Relaxed structures from a DFT study of the Sb vacancy at the Al core of the 30° Shockley partial in AlSb (F-43m)

They can include metastable forms and reference structures, such as a clean host or a free molecule. Learned potentials proposed many of the starting structures, and made any amorphous part.

The defect in the perfect supercell (Al288Sb287, charge +1), relaxed in r2SCAN:
575
Lattice="22.7057 -21.4071 0 22.7057 21.4071 0 0 0 17.4789" pbc="T T T"
Sb 22.707 -18.734 0
Al 25.231 -17.841 0
Sb 17.663 -15.166 0
Sb 25.232 -15.165 -0.001
Al 20.185 -14.273 0.001
Al 27.755 -14.274 0.001
Sb 12.617 -11.597 0.001
Sb 20.186 -11.596 0.001
Sb 27.753 -11.597 -0.001
Al 15.14 -10.704 0.001
Al 22.708 -10.704 0.001
Al 30.273 -10.714 0.006
Sb 15.141 -8.027 0.001
Sb 22.713 -8.028 0.001
Al 10.093 -7.137 0.001
Al 17.664 -7.134 0.001
Al 25.234 -7.135 0.001
Sb 10.092 -4.46 0.001
Sb 17.661 -4.458 0.001
Sb 25.229 -4.46 0.001
Sb 40.357 -4.463 0.001
Al 5.047 -3.569 0
Al 12.615 -3.568 0.001
Al 20.184 -3.568 0.001
Al 27.748 -3.565 -0.001
Al 35.33 -3.563 0.005
Sb 5.047 -0.892 0
Sb 12.615 -0.89 0.001
Sb 20.184 -0.892 0.001
Sb 27.753 -0.893 0.001
Sb 35.322 -0.893 -0.001
Sb 42.886 -0.896 0
Al 0 -0.003 -0.001
Al 7.57 0.001 0
Al 15.136 0.004 0.001
Al 22.706 0 0.001
Al 30.276 -0.006 0.001
Al 37.846 -0.002 0.001
Sb 7.571 2.68 0
Sb 15.136 2.683 0
Sb 22.707 2.675 0.001
Sb 30.279 2.669 0.001
Sb 37.845 2.672 -0.001
Al 10.093 3.57 -0.001
Al 17.662 3.567 0
Al 25.23 3.566 0.001
Al 32.8 3.566 0.001
Al 40.368 3.566 0
Sb 17.662 6.244 0.001
Sb 25.231 6.241 0.001
Sb 32.8 6.241 0.001
Sb 10.091 6.254 0.002
Al 20.187 7.133 0.001
Al 27.755 7.131 0.001
Al 35.323 7.135 0.001
Sb 20.184 9.809 0.001
Sb 27.754 9.807 0.001
Al 15.144 10.7 -0.001
Al 22.709 10.701 0
Al 30.277 10.701 0.001
Sb 22.7 13.377 0
Sb 30.275 13.377 0.001
Al 25.227 14.269 0
Sb 25.229 16.945 0
Al 20.182 17.837 -0.002
Sb 34.074 -8.038 2.149
Al 21.448 -17.839 2.185
Sb 21.448 -15.163 2.185
Sb 29.012 -15.166 2.186
Al 16.402 -14.272 2.185
Al 23.971 -14.272 2.185
Sb 16.402 -11.596 2.185
Sb 23.973 -11.595 2.184
Sb 31.535 -11.6 2.189
Al 11.355 -10.704 2.186
Al 18.924 -10.703 2.186
Al 26.495 -10.706 2.186
Sb 11.355 -8.028 2.186
Sb 18.927 -8.026 2.187
Sb 26.519 -8.03 2.173
Al 13.879 -7.136 2.187
Al 21.45 -7.135 2.186
Al 29.047 -7.132 2.179
Al 36.588 -7.13 2.191
Sb 6.307 -4.461 2.185
Sb 13.877 -4.459 2.186
Sb 21.447 -4.46 2.186
Sb 29.019 -4.464 2.179
Sb 36.585 -4.458 2.188
Al 8.831 -3.568 2.185
Al 16.399 -3.566 2.186
Al 23.968 -3.567 2.187
Al 31.544 -3.6 2.18
Al 39.108 -3.563 2.19
Sb 1.26 -0.895 2.184
Sb 8.831 -0.891 2.185
Sb 16.398 -0.888 2.186
Sb 23.969 -0.893 2.186
Sb 31.548 -0.918 2.173
Sb 39.107 -0.89 2.186
Al 3.784 -0.003 2.185
Al 11.353 0.002 2.184
Al 18.922 0 2.186
Al 26.491 -0.001 2.187
Al 34.063 -0.003 2.186
Al 41.631 0.001 2.186
Sb 3.784 2.673 2.185
Sb 11.352 2.681 2.184
Sb 18.922 2.676 2.186
Sb 26.492 2.674 2.186
Sb 34.062 2.671 2.184
Sb 41.63 2.676 2.185
Al 6.307 3.564 2.186
Al 13.87 3.586 2.176
Al 21.446 3.566 2.186
Al 29.016 3.562 2.186
Al 36.585 3.566 2.185
Sb 21.446 6.242 2.186
Sb 29.016 6.238 2.186
Sb 36.584 6.241 2.185
Sb 13.866 6.273 2.17
Al 8.826 7.131 2.19
Al 16.398 7.136 2.182
Al 23.97 7.133 2.186
Al 31.538 7.134 2.186
Sb 16.397 9.813 2.186
Sb 23.968 9.809 2.186
Sb 31.538 9.809 2.186
Al 11.349 10.696 2.192
Al 18.921 10.704 2.182
Al 26.492 10.699 2.186
Sb 18.89 13.379 2.169
Sb 26.488 13.376 2.185
Al 21.426 14.27 2.176
Al 29.012 14.269 2.185
Sb 21.439 16.944 2.183
Al 23.966 17.836 2.184
Sb 22.707 -18.733 4.37
Al 25.23 -17.842 4.37
Sb 17.664 -15.162 4.37
Sb 25.229 -15.166 4.37
Al 20.187 -14.27 4.37
Al 27.75 -14.276 4.372
Sb 12.618 -11.597 4.37
Sb 20.188 -11.594 4.37
Sb 27.752 -11.6 4.371
Al 15.141 -10.703 4.371
Al 22.711 -10.704 4.37
Al 30.272 -10.712 4.374
Sb 15.143 -8.027 4.372
Sb 22.723 -8.028 4.366
Sb 30.282 -8.035 4.37
Al 10.091 -7.137 4.371
Al 17.666 -7.133 4.373
Al 25.249 -7.137 4.364
Al 32.793 -7.132 4.36
Sb 10.091 -4.46 4.37
Sb 17.662 -4.456 4.372
Sb 25.236 -4.463 4.368
Sb 32.808 -4.464 4.37
Sb 40.368 -4.459 4.371
Al 5.045 -3.571 4.37
Al 12.614 -3.567 4.37
Al 20.186 -3.567 4.372
Al 27.757 -3.571 4.371
Al 35.328 -3.563 4.373
Sb 5.045 -0.895 4.37
Sb 12.614 -0.889 4.369
Sb 20.184 -0.891 4.372
Sb 27.758 -0.898 4.368
Sb 35.325 -0.89 4.371
Sb 42.891 -0.892 4.37
Al 0.003 -0.001 4.37
Al 7.568 -0.004 4.37
Al 15.134 0.009 4.367
Al 22.708 -0.001 4.372
Al 30.283 -0.018 4.364
Al 37.848 0.003 4.371
Sb 7.568 2.673 4.37
Sb 15.132 2.689 4.363
Sb 22.707 2.675 4.372
Sb 30.282 2.66 4.366
Sb 37.847 2.677 4.37
Al 10.09 3.564 4.371
Al 17.659 3.569 4.369
Al 25.231 3.565 4.372
Al 32.801 3.564 4.37
Al 40.37 3.569 4.37
Sb 10.091 6.241 4.371
Sb 17.657 6.246 4.368
Sb 25.23 6.241 4.372
Sb 32.801 6.24 4.37
Al 12.611 7.136 4.37
Al 20.182 7.136 4.368
Al 27.755 7.129 4.372
Al 35.323 7.134 4.37
Sb 12.616 9.813 4.372
Sb 20.18 9.813 4.368
Sb 27.753 9.806 4.372
Al 15.138 10.703 4.371
Al 22.705 10.703 4.369
Al 30.276 10.701 4.371
Sb 15.136 13.378 4.372
Sb 22.692 13.378 4.363
Sb 30.272 13.377 4.371
Al 17.659 14.274 4.37
Al 25.22 14.268 4.367
Sb 25.226 16.944 4.369
Al 20.186 17.84 4.37
Al 21.447 -17.839 6.555
Sb 21.447 -15.164 6.555
Sb 29.012 -15.167 6.555
Al 16.403 -14.27 6.555
Al 23.969 -14.273 6.555
Sb 16.404 -11.594 6.555
Sb 23.97 -11.597 6.556
Sb 31.536 -11.6 6.556
Al 11.355 -10.705 6.555
Al 18.927 -10.702 6.556
Al 26.491 -10.707 6.556
Sb 11.354 -8.028 6.555
Sb 18.936 -8.025 6.556
Sb 26.5 -8.031 6.556
Sb 34.061 -8.029 6.559
Al 13.878 -7.135 6.555
Al 21.462 -7.136 6.556
Al 29.019 -7.136 6.558
Al 36.581 -7.132 6.554
Sb 6.305 -4.463 6.555
Sb 13.876 -4.458 6.555
Sb 21.451 -4.46 6.556
Sb 29.019 -4.464 6.556
Sb 36.587 -4.459 6.556
Al 8.829 -3.571 6.555
Al 16.398 -3.561 6.555
Al 23.974 -3.571 6.556
Al 31.538 -3.573 6.557
Al 39.109 -3.564 6.555
Sb 1.262 -0.894 6.555
Sb 8.829 -0.894 6.555
Sb 16.395 -0.882 6.555
Sb 23.973 -0.895 6.556
Sb 31.544 -0.9 6.556
Sb 39.108 -0.89 6.555
Al 3.785 -0.003 6.555
Al 11.351 -0.002 6.555
Al 18.92 0.002 6.555
Al 26.496 -0.006 6.556
Al 34.064 0.001 6.556
Al 41.632 0.002 6.555
Sb 3.784 2.673 6.555
Sb 11.352 2.675 6.555
Sb 18.919 2.678 6.555
Sb 26.495 2.67 6.555
Sb 34.063 2.675 6.555
Sb 41.63 2.677 6.555
Al 6.307 3.563 6.555
Al 13.873 3.57 6.555
Al 21.443 3.568 6.555
Al 29.021 3.551 6.556
Al 36.586 3.569 6.555
Sb 13.874 6.247 6.554
Sb 21.442 6.245 6.555
Sb 29.019 6.23 6.555
Sb 36.586 6.244 6.555
Al 8.828 7.13 6.555
Al 16.398 7.134 6.554
Al 23.967 7.135 6.555
Al 31.539 7.131 6.555
Sb 16.399 9.811 6.554
Sb 23.965 9.811 6.555
Sb 31.538 9.808 6.555
Al 11.349 10.703 6.554
Al 18.922 10.703 6.554
Al 26.49 10.7 6.555
Sb 18.918 13.379 6.554
Sb 26.48 13.377 6.555
Al 21.442 14.271 6.555
Al 29.007 14.268 6.555
Sb 21.444 16.946 6.555
Al 23.968 17.837 6.555
Sb 22.707 -18.733 8.74
Al 25.23 -17.842 8.74
Sb 17.664 -15.162 8.741
Sb 25.229 -15.166 8.74
Al 20.187 -14.27 8.741
Al 27.751 -14.276 8.739
Sb 12.618 -11.597 8.74
Sb 20.188 -11.594 8.741
Sb 27.753 -11.6 8.74
Al 15.141 -10.703 8.74
Al 22.711 -10.703 8.741
Al 30.273 -10.711 8.739
Sb 15.143 -8.027 8.739
Sb 22.725 -8.027 8.746
Sb 30.283 -8.035 8.744
Al 10.091 -7.137 8.74
Al 17.666 -7.133 8.738
Al 25.251 -7.137 8.75
Sb 10.091 -4.46 8.74
Sb 17.662 -4.456 8.739
Sb 25.237 -4.463 8.744
Sb 32.808 -4.465 8.744
Sb 40.368 -4.459 8.739
Al 5.045 -3.571 8.741
Al 12.614 -3.567 8.741
Al 20.185 -3.567 8.739
Al 27.758 -3.572 8.743
Al 35.328 -3.563 8.739
Sb 5.045 -0.895 8.741
Sb 12.614 -0.89 8.741
Sb 20.184 -0.891 8.739
Sb 27.758 -0.898 8.743
Sb 35.325 -0.891 8.74
Sb 42.891 -0.892 8.74
Al 0.003 -0.001 8.74
Al 7.568 -0.004 8.74
Al 15.134 0.008 8.743
Al 22.707 -0.001 8.739
Al 30.284 -0.02 8.749
Al 37.848 0.003 8.739
Sb 7.568 2.673 8.74
Sb 15.132 2.688 8.746
Sb 22.707 2.675 8.738
Sb 30.283 2.659 8.745
Sb 37.847 2.677 8.74
Al 10.09 3.564 8.74
Al 17.659 3.569 8.741
Al 25.231 3.565 8.739
Al 32.801 3.564 8.741
Al 40.37 3.569 8.74
Sb 10.091 6.242 8.739
Sb 17.658 6.246 8.741
Sb 25.23 6.241 8.738
Sb 32.8 6.24 8.741
Al 12.611 7.136 8.739
Al 20.182 7.136 8.741
Al 27.755 7.129 8.738
Al 35.323 7.134 8.74
Sb 12.616 9.813 8.736
Sb 20.181 9.812 8.741
Sb 27.753 9.806 8.738
Al 15.138 10.703 8.737
Al 22.705 10.702 8.741
Al 30.276 10.701 8.739
Sb 15.137 13.377 8.736
Sb 22.692 13.378 8.746
Sb 30.272 13.377 8.739
Al 17.659 14.274 8.739
Al 25.221 14.268 8.743
Sb 25.226 16.944 8.741
Al 20.186 17.84 8.74
Al 32.794 -7.133 8.76
Al 21.448 -17.839 10.925
Sb 21.448 -15.163 10.926
Sb 29.012 -15.166 10.924
Al 16.402 -14.272 10.925
Al 23.971 -14.272 10.926
Sb 16.402 -11.596 10.925
Sb 23.973 -11.595 10.926
Sb 31.536 -11.599 10.923
Al 11.355 -10.704 10.925
Al 18.924 -10.703 10.925
Al 26.495 -10.705 10.925
Sb 11.355 -8.028 10.924
Sb 18.927 -8.026 10.924
Sb 26.524 -8.029 10.941
Al 13.879 -7.136 10.924
Al 21.45 -7.135 10.925
Al 29.055 -7.134 10.939
Al 36.586 -7.132 10.915
Sb 6.307 -4.461 10.925
Sb 13.877 -4.459 10.925
Sb 21.447 -4.46 10.925
Sb 29.021 -4.465 10.934
Sb 36.585 -4.459 10.923
Al 8.831 -3.568 10.926
Al 16.399 -3.566 10.924
Al 23.968 -3.568 10.925
Al 31.548 -3.607 10.939
Al 39.107 -3.564 10.92
Sb 1.26 -0.895 10.926
Sb 8.831 -0.891 10.926
Sb 16.398 -0.888 10.925
Sb 23.969 -0.893 10.924
Sb 31.55 -0.923 10.94
Sb 39.107 -0.891 10.924
Al 3.784 -0.003 10.926
Al 11.353 0.002 10.926
Al 18.922 0 10.924
Al 26.491 -0.001 10.925
Al 34.062 -0.004 10.925
Al 41.631 0.001 10.924
Sb 3.784 2.673 10.925
Sb 11.353 2.681 10.926
Sb 18.922 2.676 10.924
Sb 26.492 2.674 10.924
Sb 34.062 2.671 10.926
Sb 41.63 2.676 10.925
Al 6.307 3.564 10.924
Al 13.87 3.585 10.933
Al 21.446 3.566 10.924
Al 29.016 3.562 10.924
Al 36.585 3.565 10.926
Sb 21.446 6.242 10.923
Sb 29.016 6.238 10.924
Sb 36.584 6.241 10.926
Sb 13.866 6.271 10.938
Al 8.827 7.132 10.92
Al 16.398 7.136 10.927
Al 23.97 7.133 10.924
Al 31.538 7.134 10.924
Sb 16.398 9.812 10.922
Sb 23.968 9.809 10.924
Sb 31.538 9.809 10.924
Al 11.35 10.699 10.915
Al 18.922 10.703 10.927
Al 26.492 10.699 10.924
Sb 18.892 13.379 10.939
Sb 26.488 13.376 10.925
Al 21.427 14.27 10.933
Al 29.012 14.269 10.925
Sb 21.44 16.944 10.926
Al 23.966 17.836 10.926
Sb 34.072 -8.036 10.972
Sb 22.707 -18.734 13.111
Al 25.231 -17.841 13.11
Sb 17.663 -15.166 13.11
Sb 25.232 -15.164 13.111
Al 20.185 -14.273 13.11
Al 27.755 -14.273 13.109
Sb 12.617 -11.597 13.11
Sb 20.186 -11.596 13.11
Sb 27.753 -11.597 13.112
Al 15.14 -10.704 13.11
Al 22.708 -10.704 13.11
Al 30.272 -10.709 13.104
Sb 15.14 -8.027 13.11
Sb 22.713 -8.028 13.11
Al 10.093 -7.137 13.11
Al 17.663 -7.134 13.11
Al 25.234 -7.135 13.11
Sb 10.092 -4.46 13.11
Sb 17.661 -4.458 13.11
Sb 25.23 -4.46 13.11
Sb 32.825 -4.51 13.15
Sb 40.357 -4.463 13.108
Al 5.047 -3.569 13.11
Al 12.615 -3.568 13.11
Al 20.184 -3.567 13.109
Al 27.748 -3.566 13.111
Al 35.325 -3.563 13.105
Sb 5.047 -0.892 13.11
Sb 12.615 -0.89 13.11
Sb 20.184 -0.892 13.109
Sb 27.753 -0.893 13.11
Sb 35.322 -0.893 13.111
Sb 42.886 -0.896 13.11
Al 0 -0.002 13.111
Al 7.57 0.001 13.111
Al 15.136 0.004 13.11
Al 22.706 0 13.109
Al 30.276 -0.006 13.109
Al 37.846 -0.003 13.109
Sb 7.571 2.68 13.11
Sb 15.137 2.683 13.11
Sb 22.707 2.675 13.109
Sb 30.279 2.669 13.109
Sb 37.845 2.672 13.111
Al 10.092 3.57 13.111
Al 17.662 3.567 13.11
Al 25.23 3.566 13.109
Al 32.8 3.566 13.109
Al 40.368 3.565 13.11
Sb 17.663 6.244 13.109
Sb 25.231 6.241 13.109
Sb 32.8 6.241 13.11
Sb 10.091 6.253 13.108
Al 20.187 7.133 13.109
Al 27.755 7.131 13.109
Al 35.323 7.135 13.11
Al 12.601 7.161 13.132
Sb 20.185 9.809 13.109
Sb 27.754 9.807 13.109
Sb 12.604 9.869 13.125
Al 15.146 10.699 13.108
Al 22.709 10.701 13.11
Al 30.277 10.701 13.11
Sb 15.078 13.371 13.128
Sb 22.7 13.377 13.11
Sb 30.275 13.378 13.11
Al 17.631 14.275 13.132
Al 25.227 14.269 13.11
Sb 25.229 16.945 13.11
Al 20.182 17.837 13.112
Sb 30.332 -8.037 13.151
Al 32.877 -7.19 13.22
Al 21.441 -17.847 15.295
Sb 21.444 -15.17 15.295
Sb 29.033 -15.138 15.294
Al 16.401 -14.272 15.295
Al 23.967 -14.276 15.295
Sb 16.401 -11.596 15.295
Sb 23.968 -11.599 15.295
Sb 31.564 -11.536 15.294
Al 11.355 -10.705 15.295
Al 18.924 -10.703 15.295
Al 26.488 -10.707 15.294
Al 34.062 -10.566 15.287
Sb 11.355 -8.028 15.295
Sb 18.926 -8.027 15.295
Sb 26.494 -8.032 15.295
Al 36.438 -7.188 15.286
Al 13.878 -7.136 15.295
Al 21.449 -7.135 15.295
Al 29.009 -7.131 15.291
Sb 6.308 -4.461 15.295
Sb 13.877 -4.459 15.295
Sb 21.446 -4.46 15.295
Sb 29.012 -4.459 15.295
Sb 36.534 -4.508 15.293
Al 8.831 -3.569 15.295
Al 16.399 -3.566 15.295
Al 23.966 -3.567 15.295
Al 31.53 -3.566 15.291
Al 39.088 -3.605 15.294
Sb 1.266 -0.89 15.295
Sb 8.831 -0.891 15.295
Sb 16.398 -0.888 15.295
Sb 23.968 -0.892 15.295
Sb 31.541 -0.895 15.294
Sb 39.087 -0.92 15.294
Al 3.79 0.005 15.295
Al 11.354 0 15.295
Al 18.922 0 15.295
Al 26.489 0 15.295
Al 34.061 0.002 15.294
Al 41.617 -0.017 15.294
Sb 3.794 2.685 15.295
Sb 11.354 2.679 15.294
Sb 18.923 2.676 15.294
Sb 26.492 2.674 15.295
Sb 34.061 2.675 15.295
Sb 41.622 2.662 15.295
Al 6.319 3.583 15.295
Al 13.874 3.572 15.294
Al 21.446 3.566 15.294
Al 29.016 3.562 15.295
Al 36.585 3.567 15.294
Sb 21.447 6.242 15.294
Sb 29.016 6.238 15.294
Sb 36.584 6.242 15.295
Sb 13.878 6.255 15.294
Al 16.406 7.134 15.294
Al 23.97 7.133 15.294
Al 31.538 7.134 15.295
Al 8.859 7.162 15.294
Sb 16.401 9.81 15.294
Sb 23.969 9.809 15.294
Sb 31.538 9.809 15.295
Al 18.926 10.698 15.294
Al 26.493 10.7 15.294
Sb 18.912 13.374 15.294
Sb 26.488 13.376 15.294
Al 21.442 14.272 15.294
Al 29.013 14.269 15.295
Sb 21.444 16.946 15.294
Al 23.97 17.84 15.294
Sb 30.314 -8.04 17.443
Al 32.836 -7.162 17.425
Sb 32.822 -4.491 17.444
Al 12.6 7.164 17.455
Sb 12.601 9.874 17.456
Sb 15.072 13.372 17.453
Al 17.627 14.275 17.454
